[HISS] Pt5Cu2Ga (Pbam), (100) surface, 5.4 Å film (remark: doubtful: it includes the strain energy of another functional's geometry): surface energy σ = 2.04 J/m^2
[PET-OMat-S (machine-learned potential)] ordered CdS0.25Se0.75 (C2/m), (010) surface, film thickness 5.9 Å: surface energy σ = 0.55 J/m^2
[r²SCAN] TaNb8 (I4/mmm), (100) surface, film thickness 9.8 Å: surface energy σ = 2.41 J/m^2
[SCAN+rVV10] Ti2NiAs (P21/m), (100) surface, film thickness 9.3 Å (remark: doubtful: it includes the strain energy of another functional's geometry): surface energy σ = 2.02 J/m^2
[HSE] PtNi3Si4 (P21/m), (010) surface, film thickness 5.1 Å (remark: doubtful: it includes the strain energy of another functional's geometry): surface energy σ = 1.83 J/m^2
[LDA] Ni2Se3 (R-3c), (0001) surface, 10.4 Å film (remark: doubtful: it includes the strain energy of another functional's geometry): surface energy σ = 0.39 J/m^2
[HSE] VIr8 (I4/mmm), (100) surface, 8.1 Å film (remark: doubtful: it includes the strain energy of another functional's geometry): surface energy σ = 3.34 J/m^2
[GGA-PBEsol] CdCo2F6 (P-31m), (10-10) surface, film thickness 9.0 Å: surface energy σ = 0.69 J/m^2
[SG4] Au2Ag2SnBi (I4mm), (100) surface, film thickness 4.1 Å (remark: doubtful: it includes the strain energy of another functional's geometry): surface energy σ = 0.84 J/m^2
[r²SCAN] Mg3V2O8 (R-3m), (0001) surface, film thickness 13.7 Å: surface energy σ = 1.79 J/m^2
[HISS] Ta3MoN4 (P2/m), (110) surface, 7.5 Å film (remark: doubtful: it includes the strain energy of another functional's geometry): surface energy σ = 2.65 J/m^2
[r²SCAN] SrCuGaSi2 (I-4m2), (100) surface, film thickness 8.5 Å: surface energy σ = 0.83 J/m^2
[r²SCAN] RbNa2H3 (Immm), (010) surface, film thickness 9.5 Å: surface energy σ = 0.24 J/m^2
[r²SCAN] Nb4InB2P (P-6m2), (11-20) surface, film thickness 4.9 Å: surface energy σ = 2.65 J/m^2
[GGA-PBEsol] TiPdIn (P63/mmc), (10-10) surface, 8.0 Å film: surface energy σ = 1.82 J/m^2
[GGA-PBEsol] Sc2Rh4Pt2B (I4/mmm), (101) surface, film thickness 9.2 Å: surface energy σ = 2.33 J/m^2
[r2SCAN+SOC] Ca2PtAu (Amm2), (010) surface, 3.9 Å film (remark: doubtful: it includes the strain energy of another functional's geometry): surface energy σ = 0.87 J/m^2
[r2SCAN+SOC] Y4PtZn2Al (R-3m), (11-20) surface, 7.5 Å film (remark: doubtful: it includes the strain energy of another functional's geometry): surface energy σ = 1.15 J/m^2
[PET-OMat-S (machine-learned potential)] InGaAl2N4 (C2/m), (010) surface, 4.5 Å film: surface energy σ = 2.10 J/m^2
[PET-OMat-S (machine-learned potential)] HfCrP (P-62m), (10-10) surface, film thickness 22.7 Å: surface energy σ = 2.17 J/m^2
[r2SCAN+SOC] Ta4W3Mo4 (C2/m), (110) surface, film thickness 8.9 Å (remark: doubtful: it includes the strain energy of another functional's geometry): surface energy σ = 3.21 J/m^2
[SG4] La6Ag2Zn (P-3m1), (11-20) surface, film thickness 10.9 Å (remark: doubtful: it includes the strain energy of another functional's geometry): surface energy σ = 0.79 J/m^2
[GGA-PBEsol] Nb2Co3Ge (P63/mmc), (10-10) surface, 4.2 Å film: surface energy σ = 3.05 J/m^2
[GGA-PBEsol] Al2C (P-3m1), (11-20) surface, film thickness 4.6 Å: surface energy σ = 2.12 J/m^2
[HSE] Rh3Ni (Pmmm), (110) surface, 10.8 Å film (remark: doubtful: it includes the strain energy of another functional's geometry): surface energy σ = 2.18 J/m^2
[HSE] SrMg2InGe (I4mm), (100) surface, 6.8 Å film (remark: doubtful: it includes the strain energy of another functional's geometry): surface energy σ = 0.87 J/m^2
[MEAM (force field)] Co4Cu (R-3m), (10-11) surface, film thickness 4.2 Å: surface energy σ = 1.99 J/m^2
[GGA-PBEsol] Ti2Ni2Zn3 (R-3m), (10-11) surface, film thickness 10.7 Å: surface energy σ = 2.19 J/m^2
[r²SCAN] CoCuInBi (Pmc21), (110) surface, film thickness 6.4 Å (remark: doubtful: it includes the strain energy of another functional's geometry): surface energy σ = 0.27 J/m^2
[r²SCAN] L21 MnRh2Al, (110) surface, film thickness 4.2 Å: surface energy σ = 2.13 J/m^2
[MACE-MPA-0 (machine-learned potential)] Sc3Pt2Ga3 (P-62m), (10-10) surface, 6.1 Å film: surface energy σ = 1.41 J/m^2
[MACE-MPA-0+D3(BJ) (machine-learned potential)] SrNiH6 (R-3m), (11-20) surface, film thickness 4.7 Å: surface energy σ = 0.79 J/m^2